Computed values

When Na substituting for Zn (Na(Zn)) in wurtzite ZnS (P63mc, no. 186) (1 in 18) is calculated with SevenNet-l3i5 (machine-learned potential), the substitution energy is 0.50 eV.
When a sheet of SnGeTe3 (P-31m) (2 layers) is calculated with BEEF-vdW, the density of states within about 0.2 eV of the Fermi level is 0.458 states/eV per atom.
When a LaSr2F8(001) slab (Immm, no. 71) (18.2 Å film) is calculated with r²SCAN, the surface energy is 0.69 J/m².
We ran OFR2 on a Sn2SiGe2(010) slab (C2/m, no. 12) (7.6 Å film) (remark: doubtful: it includes the strain energy of another functional's geometry) and found that its surface energy is 0.60 J/m².
We ran HSE06 on an AlNiGe(110) slab (F-43m, no. 216) (7.9 Å film) and found that its calculated band gap is 0.00 eV.
When a Ge5S2Se2Te(11-20) slab (R3m, no. 160) (5.9 Å film) is calculated with r²SCAN, the ionization energy is 5.34 eV.
When a Hf5YN6(010) slab (C2/m, no. 12) (4.8 Å film) is calculated with r²SCAN, the calculated band gap is 0.00 eV.
We ran HSE06 on As substituting for Cu in Cu2Al3 (P-3m1) (1 in 12) and found that its density of states within about 0.4 eV of the Fermi level is 0.231 states/eV per atom.
We ran r²SCAN+rVV10 on Fe substituting for Ni (Fe(Ni)) in NiNbB (P-62m, no. 189) (1 in 9) and found that its substitution energy is 0.14 eV.
We ran r²SCAN on an InAg5Au4(100) slab (C2/m, no. 12) (14.5 Å film) and found that its density of states within about 0.2 eV of the Fermi level is 0.273 states/eV per atom.
We ran TM on a neutral Si vacancy in Co3Si (Pm-3m) (32-atom cell) (remark: doubtful) and found that its net spin moment of the cell is 29.55 μB.
When a neutral Mo-on-Nb antisite defect (Mo(Nb)) in Mo6Nb (R-3, no. 148) (35-atom cell) is calculated with r²SCAN, the mean outward shift of the defect site's first shell of neighbours is -0.019 Å and the largest shift of a host atom is 0.025 Å.
We ran r²SCAN on a GaIn4P4As(100) slab (Imm2, no. 44) (6.2 Å film) and found that its surface energy is 0.75 J/m².
We ran r²SCAN on Ni3CoIr4Zr4Hf4 (P-43m, no. 215) and found that its volume is 17.0 Å³ per atom.
We ran PBEsol on Ni substituting for Al (Ni(Al)) (site 1 of 3) in orthorhombic Al6Mn (1 in 24) and found that its substitution energy is -0.30 eV.
We ran PBEsol on InAgGd (P-62m, no. 189) and found that its volume is 22.9 Å³ per atom.
We ran SevenNet-0 (machine-learned potential) on V3KRb2Cl18 (Imm2, no. 44) and found that its formation energy is -1.36 eV per atom.
When a neutral Se-site vacancy (V(Se)) in PtSSe (P-3m1, no. 164) (24-atom cell, from the pure elements) is calculated with PET-OMat-S (machine-learned potential) (remark: doubtful: it includes the strain energy of another functional's geometry), the formation energy is 1.58 eV.
When InZnCsP2 (C2/m, no. 12) is calculated with HSE06, the calculated smallest direct gap is 1.650 eV.
When the (11-20) surface of AlB3N4 (R3m) (5.4 Å film) is calculated with r²SCAN, the surface energy is 0.37 J/m².
When C substituting for N (C(N)) (next to 1 Ge and 3 Si) in ZrGe2Si3N8 (Imm2, no. 44) (1 in 16) is calculated with LDA, the net spin moment of the cell is 0.951 μB and the largest spin moment on one atom is 0.158 μB.
When SnCaGeP2 (R3m, no. 160) is calculated with BEEF-vdW (remark: doubtful), the refractive index at 589 nm is 4.417.
We ran rVV10 on Ta substituting for Ga (Ta(Ga)) (site 2 of 2) in 3R-GaSe (1 in 14) and found that its calculated gap between filled and empty levels is 0.000 eV.
We ran HSE06 on the (001) surface of HgP2 (P43212) (9.8 Å film) and found that its surface energy is 0.35 J/m².